Computed values

| Compound | Case | Theory | Remark | Ir 4f7/2 XPS peak position on a Fermi-referenced binding-energy scale calibrated with one measured line [eV] | ΔBE(Ir 4f7/2) vs. the substrate peak [eV] | ΔBE_initial(Ir 4f7/2) vs. substrate peak [eV] | Final-state contribution to the Ir 4f7/2 core-level shift relative to the substrate peak [eV] |
|---|---|---|---|---|---|---|---|
| pristine Ir(111) | surface Ir atom (bonded to H and 9 Ir; level with the adsorbate-free surface's top heavy atom) beside the adsorbed product of the step Me* → CH2* + H* (earlier: Me is adsorbed alone), areal coverage of 0.98 per square nanometer | r2SCAN ΔSCF on r2SCAN+rVV10 geometries | the product may have lower forms | 60.36 | -0.45 | -0.47 | 0.02 |